Simulation summary

When Sn2SeTe3 (space group Imm2) is calculated with DFT-PBE, the theoretical band-gap energy is 0.0 eV. We ran DFT-HSE06 on BiSb2Se3 (space group P3m1, trigonal) (in the BiSb2Te3 lattice) and found that its theoretical band-gap energy is 0.0 eV. We ran PBE+D3(BJ) on InSbSe4 (space group Cmmm, orthorhombic) and found that its theoretical band-gap energy is 0.0 eV. We ran rev-vdW-DF2 on Pd2CuAl (space group P-6m2) (at 4 GPa) and found that its theoretical band-gap energy is 0.0 eV. We ran DFT-r2SCAN on WSiC2 (space group P63mc) (-3% biaxial strain in the (0001) plane, other dimensions held) and found that its theoretical band-gap energy is 0.0 eV. When Sc2ZrSiO7 (space group Cmc21, orthorhombic) is calculated with DFT (LDA), the theoretical band-gap energy is 2.2 eV. When Pb2AsTaO6 (space group Amm2, orthorhombic) is calculated with HSE06@PBE, the theoretical band-gap energy is 1.5 eV. When the Eu-In-Al compound EuIn2Al2 (space group Imm2, orthorhombic) is calculated with DFT-PBE, the theoretical band-gap energy is 0.0 eV.